* YZnAl [No. 194], r2SCAN structure: HSE06 + Boltzmann transport with a constant mean free path (remark: not checked against measurements) orbital MR (B ⊥ I, Bλ = 100 T nm, three-axis average) 2.5 %, orbital MR (B ⊥ I, Bλ = 1000 T nm, three-axis average) 62 %, orbital Δρ_∥/ρ_0 averaged over three axes at Bℓ = 100 T·nm 1.0 %, orbital Δρ_∥/ρ_0 averaged over three axes at Bℓ = 1000 T·nm 21 %